First-principles data

Q: What does r2SCAN ΔSCF on r2SCAN+rVV10 geometries give for a surface Hf atom (bonded to 3 O and 2 F, and to F of the adsorbate; 3.4 Å below the adsorbate-free surface's top heavy atom) beside reacted NF3 (split into NO (with O from the slab, with no bond to the surface) and 3 × F (on Hf)) on am-HfO2 with a surface F concentration of 6.7 at./nm² (coverage 0.84 per nm²) (remark: its lab check passed, but had no case like this; one small patch, and a learned potential made the glass; the surface is metastable, as it has a lower form; its calibration, in a metal, may not carry over; other products may be lower; less sure for a transition metal in a compound)?
A: The BE(Hf 4f7/2) relative to E_vac of the surface prior to adsorption (single-line experimental calibration) is 23.04 eV.